First-principles data

## CdBe2S3 in Cc
DFT-PBEsol results
hole mass (harmonic mean over directions): 0.576 m_e

## Ba₂PbF₆ in Immm
DFT-PBEsol results
hole mass (harmonic mean over directions): 2.998 m_e
shear modulus (Hill average): 24.68 GPa
Young's modulus (Hill average): 65.85 GPa
Poisson's ratio (Hill average): 0.334
longitudinal speed of sound in a polycrystal: 4.086 km/s

## ZnCdSiF₈ in Cm
DFT (r2SCAN) results
remark: doubtful
hole mass (harmonic mean over directions): 3.705 m_e

## Ba₂MgBi₂ in Ibam
DFT (LDA) results
hole mass (harmonic mean over directions): 0.342 m_e

## TlAlPo2 in I4/mcm
DFT (r2SCAN) results
hole mass (harmonic mean over directions): 0.499 m_e

## CsK2Au3C6 in C2/m
DFT (r2SCAN) results
hole mass (harmonic mean over directions): 0.709 m_e
energy of mixing from CsAuC2 and KAuC2 in the P4/mmm structure: 14.71 meV/atom

## ordered CsTiTe₁.₅Se₀.₅ in P1
DFT-PBEsol results
remark: doubtful: the gap is so narrow that the bands may be inverted
hole mass (harmonic mean over directions): 2.894 m_e

## K₂CeCuAgS₄ in Cm
DFT (r2SCAN) results
remark: doubtful
hole mass (harmonic mean over directions): 1.081 m_e

## K2SBr5Cl in I4mm
MS0 results
hole mass (harmonic mean over directions): 1.757 m_e

## Mg₃Se₂S in Pm
DFT-PBEsol results
remark: doubtful
hole mass (harmonic mean over directions): 0.610 m_e

## Zr₂Pt₂GaSb in I4̄2d
TASK results
hole mass (harmonic mean over directions): 0.447 m_e

## LiCuHPS₄ in P1
DFT (LDA) results
remark: doubtful
hole mass (harmonic mean over directions): 1.360 m_e

## ordered In₀.₇₅Ga₀.₂₅Sb₀.₇₅As₀.₂₅ in Pm
HISS+SOC results
hole mass (harmonic mean over directions): 0.113 m_e
energy of mixing from In3GaAs4 and In3GaSb4 in the Amm2 structure: 14.99 meV/atom

## ordered ScTa₀.₇₅Nb₀.₂₅O₄ in C2
DFT (r2SCAN) results
remark: doubtful
hole mass (harmonic mean over directions): 2.552 m_e

## Zn3SiGe2P6 in C2
MN12-SX results
hole mass (harmonic mean over directions): 0.244 m_e

## CuAsO₂ in P1̄, two-dimensional structure, 3 layers
LDA+U results
hole mass (harmonic mean over directions): 1.172 m_e

## BiSeBr in P3m1, two-dimensional structure, 1 layer
DFT (LDA) results
hole mass (harmonic mean over directions): 0.832 m_e

## CsLiMgS₂ in I4̄m2
DFT-PBEsol results
hole mass (harmonic mean over directions): 1.549 m_e
shear modulus (Hill average): 17.91 GPa
Young's modulus (Hill average): 44.31 GPa
elastic constant C11: 65.28 GPa
elastic constant C12: 10.91 GPa

## BaSrZnP₂ in Cmc2₁
DFT (r2SCAN) results
hole mass (harmonic mean over directions): 0.377 m_e

## NaSnBr₃ in Cmc2₁, two-dimensional structure, 1 layer
r2SCAN+rVV10 results
hole mass (harmonic mean over directions): 0.987 m_e

## Cs2LaBiSe4 in P2/m
hybrid DFT (HSE06) results
hole mass (harmonic mean over directions): 0.529 m_e

## Cs2Rb2Na4Se3S in I4mm
DFT (r2SCAN) results
hole mass (harmonic mean over directions): 1.253 m_e
energy of mixing from CsRbNa2S2 and CsRbNa2Se2 in the P4mm structure: 3.780 meV/atom

## Cs4BeAs2 in R-3m
DFT-PBEsol results
hole mass (harmonic mean over directions): 1.059 m_e
shear modulus (Hill average): 6.43 GPa
Young's modulus (Hill average): 16.76 GPa
elastic constant C11: 24.10 GPa
elastic constant C12: 11.29 GPa
elastic constant C13: 5.93 GPa

## ZnCdSn2S2Cl4 in C2/m
r2SCAN+rVV10 results
hole mass (harmonic mean over directions): 1.557 m_e
energy of mixing from CdSnSCl2 and ZnSnSCl2 in the Cmcm structure: -2.645 meV/atom

## NaSbSeS in P2/m
PBEsol+D3 results
remark: doubtful
hole mass (harmonic mean over directions): 0.816 m_e

## BaSrMgAs₂ in Cmc2₁
MS1 results
hole mass (harmonic mean over directions): 0.519 m_e

## Cd₂ZnSeTe₂ in Cm
r2SCAN-L results
hole mass (harmonic mean over directions): 0.227 m_e

## BaTaNO2 in Imma
DFT (r2SCAN) results
hole mass (harmonic mean over directions): 0.334 m_e
median energy of the optical transitions: 5.503 eV

## WSe₃O₁₂ in R3̄
EV93 results
hole mass (harmonic mean over directions): 2.391 m_e

## Y₃In₃SeS₅ in Cm
DFT-PBEsol results
hole mass (harmonic mean over directions): 0.294 m_e
shear modulus (Hill average): 21.29 GPa
Young's modulus (Hill average): 54.07 GPa
highest zone-centre vibration of the computed cell: 255.7 cm⁻¹
energy of mixing from YInSe2 and YInS2 in the R3m structure: 0.370 meV/atom
Poisson's ratio (Hill average): 0.270

## Si₂GeC₃ in Cm
GFN1-xTB (tight binding) results
hole mass (harmonic mean over directions): 0.895 m_e

## Hf₂ZrSn₂S₁₀ in Cm, two-dimensional structure, 1 layer
r2SCAN+D3(BJ) results
hole mass (harmonic mean over directions): 0.398 m_e